Calculated properties

HSE06 run on (110)-oriented orthorhombic CuAsTe3 surface (Cmc21), 12.4 Å film finished: calculated smallest direct gap = 0.820 eV
HSE06 run on tetragonal Cs2PtH4 (P42/mnm) finished: calculated smallest direct gap = 4.391 eV
HSE06 run on tetragonal KInTe2 (I4/mcm) finished: calculated smallest direct gap = 2.066 eV
HSE06 run on CdZn4S2Se3 (Imm2), (100) surface, 7.9 Å film finished: calculated smallest direct gap = 2.850 eV